Computed values

amorphous-phase InGaZnO4, O atom (neighbours Ga at 1.85 Å (which has 4 O), Zn at 1.95 Å (4 O), Zn at 2.09 Å (4 O); H at 1.96 Å; 1.96 Å from the defect) at interstitial H (charge 0; as H on metal; nearest metals Zn at 1.7 Å, Ga at 2.4 Å, In at 2.7 Å, Zn at 2.8 Å and Ga at 2.9 Å) by HSE06 on r2SCAN geometries (remark: a learned potential made the glass; the structure isn't a minimum in HSE06; this form is never the stable one in HSE06) -> atomic s spin population ρs in the PAW sphere 0.008 electrons, p-projected spin density integrated over the atomic PAW sphere 0.116 electrons
a-SiO2 with an OH site density of 4.1 sites/nm², reaction [C2H2N3]* + MoO2Cl2 → Cl* + [C2H2N3]MoO2Cl at a full inhibitor layer of 1,2,4-triazole (bound by triazole + OH* → C2H2N3* + H2O; 3.4 per nm²), in-plane cell area 1.45 nm², pressure of the gas 10 Pa by transition-state theory on ωB97M-V//r2SCAN+rVV10 (remark: not checked against measurements; one patch of a glass that a learned potential made; the slab has a lower form; with estimated vibrations) -> log10 of the desorption rate constant of the gaseous product in s⁻¹ at 400 °C 13.0